Calculated properties

Calculations on the aqueous oxidation of the Si-Si bond of Si(AsH2)(SiH3)(OH)-SiH3 (a cluster model of silicon with arsenic) by HO2⁻ (3 further explicit waters, etchant at 1 mol/L, multistep oxidation) with ωB97M-V/SMD//B3LYP-D4 (remark: this method missed its lab check) yield a gas-phase electronic contribution to the activation free energy at 25 °C of 10.9 kJ/mol, a continuum solvation contribution to the Gibbs energy of activation at 25 °C of 15.3 kJ/mol, a ΔZPVE term in ΔG‡ (25 °C) of 0.4 kJ/mol, a thermal enthalpy term ΔH‡_therm of the Gibbs energy of activation at 25 °C of -2.5 kJ/mol and an entropy term (-TΔS) of the free energy barrier at 25 °C of 6.8 kJ/mol.
With ωB97M-V/SMD//B3LYP-D4, we obtain for Mo-O bond breaking by acid hydrolysis (H3O⁺, aqueous) in the MoO2(OH)-OMoO2OH cluster model of MoO3 (3 further explicit waters, etchant at 1 mol/L, hydrolysis) (remark: this method missed its lab check; rough, as its top isn't a saddle; probably too high, as the hydronium must stay beside the bond; the metal has fewer neighbors than in many solids, so may react far more easily than its film; the metal may hold too few waters; ωB97M-V's barriers on metals are below measured ones; forms with a further bridge, which can be much lower, were left out) a gas-phase electronic contribution to the activation free energy at 25 °C of 40.1 kJ/mol, a continuum solvation contribution to the Gibbs energy of activation at 25 °C of -54.7 kJ/mol, a ΔZPVE term in ΔG‡ (25 °C) of 11.5 kJ/mol, a thermal enthalpy term ΔH‡_therm of the Gibbs energy of activation at 25 °C of -6.5 kJ/mol and an entropy term (-TΔS) of the free energy barrier at 25 °C of 69.3 kJ/mol.
With ωB97M-V/SMD//B3LYP-D4, we obtain for HF2⁻-mediated Ga–N bond breaking with NH4⁺ participation in the GaN model compound Ga(OH)2(H2O)-NHGa(OH)2(H2O) in water (3 further explicit waters, etchant at 1 mol/L, its parts already together, a path on which the metal first binds the new group) (remark: this method missed its lab check; the metal has fewer neighbors than in many solids, so may react far more easily than its film; the metal may hold too few waters; ωB97M-V's barriers on metals are below measured ones; forms with a further bridge, which can be much lower, were left out) a gas-phase electronic contribution to the activation free energy at 25 °C of 70.9 kJ/mol, a continuum solvation contribution to the Gibbs energy of activation at 25 °C of 12.8 kJ/mol, a ΔZPVE term in ΔG‡ (25 °C) of -10.6 kJ/mol, a thermal enthalpy term ΔH‡_therm of the Gibbs energy of activation at 25 °C of 1.8 kJ/mol and an entropy term (-TΔS) of the free energy barrier at 25 °C of -6.1 kJ/mol.
With ωB97M-V/SMD//B3LYP-D4, we obtain for Si-Si oxidation in SiH2(SiH3)-SiH3 (Si cluster model) by aqueous H2O2 + HF (3 further explicit waters, etchant at 1 mol/L, its parts already together, one-step oxidation) (remark: this method missed its lab check) a gas-phase electronic contribution to the activation free energy at 25 °C of 98.5 kJ/mol, a continuum solvation contribution to the Gibbs energy of activation at 25 °C of -12.3 kJ/mol, a ΔZPVE term in ΔG‡ (25 °C) of -3.8 kJ/mol, a thermal enthalpy term ΔH‡_therm of the Gibbs energy of activation at 25 °C of 1.9 kJ/mol and an entropy term (-TΔS) of the free energy barrier at 25 °C of 45.5 kJ/mol.
With ωB97M-V/SMD//B3LYP-D4, we obtain for the rupture of the Si–N linkage of SiF3–N(SiH3)2 (a molecular model of silicon nitride) on reaction with the F⁻ ion in water (3 further explicit waters, etchant at 1 mol/L, associative path) (remark: this method missed its lab check; ωB97M-V's Si-N barriers are far below those from measured etch rates) a gas-phase electronic contribution to the activation free energy at 25 °C of 146.1 kJ/mol, a continuum solvation contribution to the Gibbs energy of activation at 25 °C of -86.2 kJ/mol, a ΔZPVE term in ΔG‡ (25 °C) of -9.3 kJ/mol, a thermal enthalpy term ΔH‡_therm of the Gibbs energy of activation at 25 °C of -8.9 kJ/mol and an entropy term (-TΔS) of the free energy barrier at 25 °C of 19.3 kJ/mol.
Calculations on the attack of H3PO4 in water that splits the Al–O bond of the anionic aluminum silicate model cluster [Al(OH)3–OSi(OH)3]⁻ (3 further explicit waters, etchant at 1 mol/L, a path on which the metal first binds the new group) with ωB97M-V/SMD//B3LYP-D4 (remark: this method missed its lab check; the metal has fewer neighbors than in many solids, so may react far more easily than its film; the metal may hold too few waters; ωB97M-V's barriers on metals are below measured ones; forms with a further bridge, which can be much lower, were left out) yield a gas-phase electronic contribution to the activation free energy at 25 °C of 82.2 kJ/mol, a continuum solvation contribution to the Gibbs energy of activation at 25 °C of -49.9 kJ/mol, a ΔZPVE term in ΔG‡ (25 °C) of 2.6 kJ/mol, a thermal enthalpy term ΔH‡_therm of the Gibbs energy of activation at 25 °C of -7.6 kJ/mol and an entropy term (-TΔS) of the free energy barrier at 25 °C of 16.8 kJ/mol.
With ωB97M-V/SMD//B3LYP-D4, we obtain for the aqueous cleavage of the Si-Si bond of SiH(OH)-SiH2 in the ring SiH(OH)(SiH2)3 (a cluster model of amorphous silicon) by OH⁻ (3 further explicit waters, etchant at 1 mol/L, associative path) (remark: this method missed its lab check) a gas-phase electronic contribution to the activation free energy at 25 °C of 27.6 kJ/mol, a continuum solvation contribution to the Gibbs energy of activation at 25 °C of 8.1 kJ/mol, a ΔZPVE term in ΔG‡ (25 °C) of 2.2 kJ/mol, a thermal enthalpy term ΔH‡_therm of the Gibbs energy of activation at 25 °C of -5.2 kJ/mol and an entropy term (-TΔS) of the free energy barrier at 25 °C of 14.9 kJ/mol.
Calculations on aqueous Si-O scission with OH⁻ as the etching species (Si(OSiH3)2(OCH3)-OSiH3 cluster for SiO2) (3 further explicit waters, etchant at 1 mol/L, associative path) with ωB97M-V/SMD//B3LYP-D4 (remark: this method missed its lab check) yield a gas-phase electronic contribution to the activation free energy at 25 °C of -90.0 kJ/mol, a continuum solvation contribution to the Gibbs energy of activation at 25 °C of 63.5 kJ/mol, a ΔZPVE term in ΔG‡ (25 °C) of 15.0 kJ/mol, a thermal enthalpy term ΔH‡_therm of the Gibbs energy of activation at 25 °C of -5.3 kJ/mol and an entropy term (-TΔS) of the free energy barrier at 25 °C of 69.4 kJ/mol.
Calculations on the aqueous cleavage of the Si-N bond of SiCl(OH)2-NHSiH3 (a cluster model of nitride with leftover Cl) by F⁻ (3 further explicit waters, etchant at 1 mol/L, associative path) with ωB97M-V/SMD//B3LYP-D4 (remark: this method missed its lab check; a lower path may exist; ωB97M-V's Si-N barriers are far below those from measured etch rates) yield a gas-phase electronic contribution to the activation free energy at 25 °C of 178.5 kJ/mol, a continuum solvation contribution to the Gibbs energy of activation at 25 °C of -73.5 kJ/mol, a ΔZPVE term in ΔG‡ (25 °C) of -14.2 kJ/mol, a thermal enthalpy term ΔH‡_therm of the Gibbs energy of activation at 25 °C of -0.3 kJ/mol and an entropy term (-TΔS) of the free energy barrier at 25 °C of -2.5 kJ/mol.
With ωB97M-V/SMD//B3LYP-D4, we obtain for the Ge–Si oxidation reaction between HO2⁻ and the Ge(SiH3)(OH)2–SiH3 molecular cluster model of SiGe in aqueous solution (3 further explicit waters, etchant at 1 mol/L, multistep oxidation) (remark: this method missed its lab check; another path, with a much lower barrier, may be taken instead; ωB97M-V's barriers for Ge and SiGe are far above those from measured etch rates) a gas-phase electronic contribution to the activation free energy at 25 °C of 53.1 kJ/mol, a continuum solvation contribution to the Gibbs energy of activation at 25 °C of -9.5 kJ/mol, a ΔZPVE term in ΔG‡ (25 °C) of -4.8 kJ/mol, a thermal enthalpy term ΔH‡_therm of the Gibbs energy of activation at 25 °C of 0.1 kJ/mol and an entropy term (-TΔS) of the free energy barrier at 25 °C of 1.1 kJ/mol.
Calculations on the aqueous cleavage of the Ge-Si bond of GeH2(SiH3)-SiH3 (a cluster model of SiGe) by HO2⁻ (keeping its O-O bond) (3 further explicit waters, etchant at 1 mol/L, direct path with no adduct) with ωB97M-V/SMD//B3LYP-D4 (remark: this method missed its lab check; rough, as its top isn't a saddle; ωB97M-V's barriers for Ge and SiGe are far above those from measured etch rates) yield a gas-phase electronic contribution to the activation free energy at 25 °C of 18.9 kJ/mol, a continuum solvation contribution to the Gibbs energy of activation at 25 °C of 50.0 kJ/mol, a ΔZPVE term in ΔG‡ (25 °C) of 1.4 kJ/mol, a thermal enthalpy term ΔH‡_therm of the Gibbs energy of activation at 25 °C of 2.7 kJ/mol and an entropy term (-TΔS) of the free energy barrier at 25 °C of 45.8 kJ/mol.
Calculations on the aqueous cleavage of the Si-C bond of Si(OH)3-CH2CH2SiH3 (a cluster model of SiC or SiCO) by F⁻ (3 further explicit waters, etchant at 1 mol/L, associative path) with ωB97M-V/SMD//B3LYP-D4 (remark: this method missed its lab check) yield a gas-phase electronic contribution to the activation free energy at 25 °C of 8.9 kJ/mol, a continuum solvation contribution to the Gibbs energy of activation at 25 °C of 90.2 kJ/mol, a ΔZPVE term in ΔG‡ (25 °C) of 5.6 kJ/mol, a thermal enthalpy term ΔH‡_therm of the Gibbs energy of activation at 25 °C of -5.1 kJ/mol and an entropy term (-TΔS) of the free energy barrier at 25 °C of 66.7 kJ/mol.
Calculations on the oxidation of the Si–H bond in the silicon cluster model Si(SiH3)2F–H by peracetic acid in water (3 further explicit waters, etchant at 1 mol/L, multistep oxidation) with ωB97M-V/SMD//B3LYP-D4 (remark: this method missed its lab check) yield a gas-phase electronic contribution to the activation free energy at 25 °C of 85.5 kJ/mol, a continuum solvation contribution to the Gibbs energy of activation at 25 °C of -52.7 kJ/mol, a ΔZPVE term in ΔG‡ (25 °C) of -0.1 kJ/mol, a thermal enthalpy term ΔH‡_therm of the Gibbs energy of activation at 25 °C of -0.3 kJ/mol and an entropy term (-TΔS) of the free energy barrier at 25 °C of 54.8 kJ/mol.
With ωB97M-V/SMD//B3LYP-D4, we obtain for the aqueous cleavage of the Si-Si bond of Si(OSiH3)3-SiH3 (a cluster model of silicon under its native oxide) by F⁻ (3 further explicit waters, etchant at 1 mol/L, associative path) (remark: this method missed its lab check) a gas-phase electronic contribution to the activation free energy at 25 °C of -52.7 kJ/mol, a continuum solvation contribution to the Gibbs energy of activation at 25 °C of 63.9 kJ/mol, a ΔZPVE term in ΔG‡ (25 °C) of -7.4 kJ/mol, a thermal enthalpy term ΔH‡_therm of the Gibbs energy of activation at 25 °C of -2.3 kJ/mol and an entropy term (-TΔS) of the free energy barrier at 25 °C of 63.3 kJ/mol.
With ωB97M-V/SMD//B3LYP-D4, we obtain for the aqueous oxidation of the Si-Si bond of SiH2(SiH3)-SiH3 (a cluster model of silicon) by H2O2 with HCl (3 further explicit waters, etchant at 1 mol/L, its parts already together, one-step oxidation) (remark: this method missed its lab check) a gas-phase electronic contribution to the activation free energy at 25 °C of 73.7 kJ/mol, a continuum solvation contribution to the Gibbs energy of activation at 25 °C of 20.0 kJ/mol, a ΔZPVE term in ΔG‡ (25 °C) of -1.7 kJ/mol, a thermal enthalpy term ΔH‡_therm of the Gibbs energy of activation at 25 °C of 0.6 kJ/mol and an entropy term (-TΔS) of the free energy barrier at 25 °C of 50.5 kJ/mol.
With ωB97M-V/SMD//B3LYP-D4, we obtain for the oxidative attack of H2O2 on the Ge–Si bond of the Ge(OH)2F–SiH3 cluster model of SiGe in water (3 further explicit waters, etchant at 1 mol/L, multistep oxidation) (remark: this method missed its lab check; ωB97M-V's barriers for Ge and SiGe are far above those from measured etch rates) a gas-phase electronic contribution to the activation free energy at 25 °C of 147.6 kJ/mol, a continuum solvation contribution to the Gibbs energy of activation at 25 °C of -44.8 kJ/mol, a ΔZPVE term in ΔG‡ (25 °C) of -9.2 kJ/mol, a thermal enthalpy term ΔH‡_therm of the Gibbs energy of activation at 25 °C of 1.0 kJ/mol and an entropy term (-TΔS) of the free energy barrier at 25 °C of 0.9 kJ/mol.
With ωB97M-V/SMD//B3LYP-D4, we obtain for Ge(OH)2F-OSiH3 + F⁻(aq) (Ge–O cleavage, SiGe oxide cluster model) (3 further explicit waters, etchant at 1 mol/L, associative path) (remark: this method missed its lab check) a gas-phase electronic contribution to the activation free energy at 25 °C of 94.2 kJ/mol, a continuum solvation contribution to the Gibbs energy of activation at 25 °C of -36.2 kJ/mol, a ΔZPVE term in ΔG‡ (25 °C) of -9.9 kJ/mol, a thermal enthalpy term ΔH‡_therm of the Gibbs energy of activation at 25 °C of -5.3 kJ/mol and an entropy term (-TΔS) of the free energy barrier at 25 °C of 12.7 kJ/mol.
Calculations on the aqueous cleavage of the Si-Si bond of Si(SiH3)(OH)2-SiH3 (a cluster model of silicon) by HF with HCl (3 further explicit waters, etchant at 1 mol/L, its parts already together, associative path) with ωB97M-V/SMD//B3LYP-D4 (remark: this method missed its lab check) yield a gas-phase electronic contribution to the activation free energy at 25 °C of 61.0 kJ/mol, a continuum solvation contribution to the Gibbs energy of activation at 25 °C of -49.4 kJ/mol, a ΔZPVE term in ΔG‡ (25 °C) of 17.2 kJ/mol, a thermal enthalpy term ΔH‡_therm of the Gibbs energy of activation at 25 °C of -1.8 kJ/mol and an entropy term (-TΔS) of the free energy barrier at 25 °C of 57.7 kJ/mol.
Calculations on the aqueous cleavage of the Si-O bond of SiH(SiH3)2-OH (a cluster model of silicon) by HF2⁻ (3 further explicit waters, etchant at 1 mol/L, associative path) with ωB97M-V/SMD//B3LYP-D4 (remark: this method missed its lab check) yield a gas-phase electronic contribution to the activation free energy at 25 °C of -80.0 kJ/mol, a continuum solvation contribution to the Gibbs energy of activation at 25 °C of 68.2 kJ/mol, a ΔZPVE term in ΔG‡ (25 °C) of 7.8 kJ/mol, a thermal enthalpy term ΔH‡_therm of the Gibbs energy of activation at 25 °C of -2.1 kJ/mol and an entropy term (-TΔS) of the free energy barrier at 25 °C of 57.3 kJ/mol.
With ωB97M-V/SMD//B3LYP-D4, we obtain for the aqueous cleavage of the Si-N bond of Si(NH2)2-NH in the ring Si(NH2)2NH(SiH2NH) (a cluster model of silicon nitride) by OH⁻ (3 further explicit waters, etchant at 1 mol/L, associative path) (remark: this method missed its lab check; ωB97M-V's Si-N barriers are far below those from measured etch rates) a gas-phase electronic contribution to the activation free energy at 25 °C of -53.0 kJ/mol, a continuum solvation contribution to the Gibbs energy of activation at 25 °C of 38.9 kJ/mol, a ΔZPVE term in ΔG‡ (25 °C) of 12.3 kJ/mol, a thermal enthalpy term ΔH‡_therm of the Gibbs energy of activation at 25 °C of -3.8 kJ/mol and an entropy term (-TΔS) of the free energy barrier at 25 °C of 60.7 kJ/mol.
Calculations on Si-H cleavage by NH2O⁻(aq) in SiH(SiH3)2-H (cluster model for Si) (3 further explicit waters, etchant at 1 mol/L, associative path) with ωB97M-V/SMD//B3LYP-D4 (remark: this method missed its lab check) yield a gas-phase electronic contribution to the activation free energy at 25 °C of -10.4 kJ/mol, a continuum solvation contribution to the Gibbs energy of activation at 25 °C of 29.6 kJ/mol, a ΔZPVE term in ΔG‡ (25 °C) of -0.6 kJ/mol, a thermal enthalpy term ΔH‡_therm of the Gibbs energy of activation at 25 °C of -0.1 kJ/mol and an entropy term (-TΔS) of the free energy barrier at 25 °C of 52.5 kJ/mol.
With ωB97M-V/SMD//B3LYP-D4, we obtain for aqueous Si-N acid hydrolysis of Si(OH)3-N(SiH3)2 (SiN cluster model) with H3O⁺ (3 further explicit waters, etchant at 1 mol/L, associative path) (remark: this method missed its lab check; ωB97M-V's Si-N barriers are far below those from measured etch rates) a gas-phase electronic contribution to the activation free energy at 25 °C of -97.2 kJ/mol, a continuum solvation contribution to the Gibbs energy of activation at 25 °C of 87.0 kJ/mol, a ΔZPVE term in ΔG‡ (25 °C) of 17.3 kJ/mol, a thermal enthalpy term ΔH‡_therm of the Gibbs energy of activation at 25 °C of -5.2 kJ/mol and an entropy term (-TΔS) of the free energy barrier at 25 °C of 65.6 kJ/mol.
With ωB97M-V/SMD//B3LYP-D4, we obtain for Al-O bond breaking by acid hydrolysis (H3O⁺, aqueous) in the Al(OH)F(H2O)-OAl(OH)2(H2O) cluster model of Al2O3 (3 further explicit waters, etchant at 1 mol/L, hydrolysis) (remark: this method missed its lab check; the metal has fewer neighbors than in many solids, so may react far more easily than its film; the metal may hold too few waters; ωB97M-V's barriers on metals are below measured ones; forms with a further bridge, which can be much lower, were left out) a gas-phase electronic contribution to the activation free energy at 25 °C of 108.9 kJ/mol, a continuum solvation contribution to the Gibbs energy of activation at 25 °C of -55.0 kJ/mol, a ΔZPVE term in ΔG‡ (25 °C) of 0.9 kJ/mol, a thermal enthalpy term ΔH‡_therm of the Gibbs energy of activation at 25 °C of -6.1 kJ/mol and an entropy term (-TΔS) of the free energy barrier at 25 °C of 14.2 kJ/mol.
Calculations on aqueous In-N scission with OH⁻ as the etching species (In(OH)2(H2O)-NH2 cluster for InN) (3 further explicit waters, etchant at 1 mol/L, hydrolysis) with ωB97M-V/SMD//B3LYP-D4 (remark: this method missed its lab check; the metal has fewer neighbors than in many solids, so may react far more easily than its film; the metal may hold too few waters; ωB97M-V's barriers on metals are below measured ones) yield a gas-phase electronic contribution to the activation free energy at 25 °C of 27.1 kJ/mol, a continuum solvation contribution to the Gibbs energy of activation at 25 °C of 9.6 kJ/mol, a ΔZPVE term in ΔG‡ (25 °C) of -4.6 kJ/mol, a thermal enthalpy term ΔH‡_therm of the Gibbs energy of activation at 25 °C of 1.2 kJ/mol and an entropy term (-TΔS) of the free energy barrier at 25 °C of -5.4 kJ/mol.